Calculated properties

cubic CaF₂ (Fm3̄m), Se-on-F substitution (SeF), 1-in-16 replacement; DFT-LDA; cell spin magnetic moment: 1 Bohr magnetons; largest atomic spin magnetic moment: 0.460 Bohr magnetons
tetragonal Bi₂LaLi (P4/nmm), (100) slab, thickness t = 9.1 Å; GGA-PBEsol; surface energy per unit area: 1.0 J/m²
Sc2Hf2Cu3Ag (I4mm); PET-OMat-S (machine-learned potential); Voigt–Reuss–Hill shear modulus: 30.20 GPa; isotropic Young's modulus in the Voigt–Reuss–Hill (VRH) scheme: 81.92 GPa; Γ-point frequency of the computational cell's topmost phonon branch: 221.0 cm⁻¹; ScHfCu₂–ScHfAg₂ mixing energy (P4/mmm endmembers as reference): 14.69 meV/atom
CsCl-type AlFe, (110) slab, thickness t = 6.0 Å; GGA-PBE; WF: 4.7 eV
monoclinic BiSb₃Se₂Te₄ (Cm), nanosheet, layer number N = 1; MACE-MPA-0+D3(BJ) (machine-learned potential); energy of cleavage: 0.4 J/m²
orthorhombic Cd₂SeTe₂Zn (Imm2), (010) slab, thickness t = 6.6 Å; r²SCAN; electron affinity: 3.9 eV
Ta2O5 (Cmmm), (010) surface, 13.1 Å film; RPBE; electron affinity: 4.4 eV; vs expt.: Ta2O5 (phase not stated): electron affinity = 3.2 eV
monoclinic Al₂N₅Sc₂Y (C2/m); revTPSS; conduction-band effective mass: 0.30 m_0
dhcp Al (P63/mmc), (0001) surface, 4.7 Å film; DFT-LDA; WF: 4.3 eV; vs expt.: Al (fcc, Fm-3m): work function = 4.08 eV
orthorhombic Hf₂N₃Ti (Immm); GGA-PBEsol; density: 11.51 g/cm3; ⟨d_NN⟩: 2.193 angstrom; lattice parameter a: 3.127 angstrom; b-axis lattice constant: 4.411 angstrom; c: 9.348 angstrom; mean separation ⟨d⟩ between hafnium and its 6 closest neighbors: 2.211 angstrom
tetragonal AsCsFe₂Si (I4mm), (100) slab, thickness t = 7.3 Å; GGA-PBEsol; surface energy per unit area: 0.9 J/m²
gamma-GaSe (R3m), nanosheet, layer number N = 1; PET-OMAD-S+D3(BJ) (machine-learned potential); ΔH_f: -0.4 eV per atom